With RPBE, we obtain for a Co self-adatom on Co(0001) with 25 at.% Al in the outermost layer (remark: the added element's arrangement is assumed) a d_min(adatom–Co) at the saddle point of the lowest-energy hopping path of 2.16 Å, a saddle-point height over the outermost atom of the clean surface, lowest-energy hopping path of 1.51 Å, a net atomic charge from Bader analysis at the saddle of the easiest hop of -0.27 e and an adatom local spin magnetic moment, magnitude, by Hirshfeld analysis at the saddle of the minimum-barrier hop of 1.98 μ_B.